DFT results

Compound, Symmetry, System, Functional, Remark, Vacuum work function [eV]
PdZnAl4, I422, "(100) surface, 6.2 Å film", PBE, -, 4.40
NbTaP2(010) surface, Cm, 6.7 Å film, r2SCAN+rVV10, -, 4.93
PbTaPCl, P3m1, "sheet, 2 layers", PBE+D3(BJ), doubtful, 3.78
Al2Ni3Be, -, "(010) film, about 12 Å thick ({110} on the underlying cubic axes), with In for the outermost Al", PBE, -, 3.90
rocksalt yttrium mononitride(110) surface, Fm-3m, 5.1 Å film, PBEsol, -, 2.85
GaMg2Li(110) surface, Fm-3m, 9.2 Å film, r2SCAN, -, 3.90
GeSb2SeTe3, R3m, "sheet, 2 layers", rev-vdW-DF2, doubtful, 5.90
ZrHfSe4(11-20) surface, R-3m, 5.0 Å film, PBEsol, doubtful, 4.84
CdI2-type ferrous bromide, P-3m1, "sheet, 1 layer", r2SCAN+rVV10, -, 5.25
awaruite (Ni3Fe), -, "(111) surface, 4.0 Å film", PBEsol, -, 5.11
Ta4ZnNiSe10, -, sheet, PBE, doubtful, 4.72
NbTa2C3(10-10) surface, P-3m1, 5.4 Å film, r2SCAN, -, 4.28